Simulation summary

## monoclinic In₂BNP₂ [No. 8]
SevenNet-l3i5 (machine-learned potential) results
Hill-averaged shear modulus G_H: 29.65 GPa
Young's modulus (Voigt–Reuss–Hill average): 79.88 GPa
ν_VRH: 0.347
polycrystalline longitudinal sound velocity: 4.986 km s⁻¹
shear sound speed (polycrystalline): 2.414 km s⁻¹
θ_D from the mean sound velocity: 312.8 K

## orthorhombic K₂MgI₄ [No. 65]
r2SCAN0 results
theoretical electronic band gap: 5.29 eV